DFT results

1. α-AlF$_3$(01$\bar{1}$2) at its fivefold-coordinated site, ligand transfer F* + B(CH3)3 → CH3* + BF(CH3)2, which hands CH3 to a top Al atom (originally bonded to 5 F), 1.92 nm² cell: r2SCAN+rVV10 d(C–Al) of the new bond in the product 1.96 Å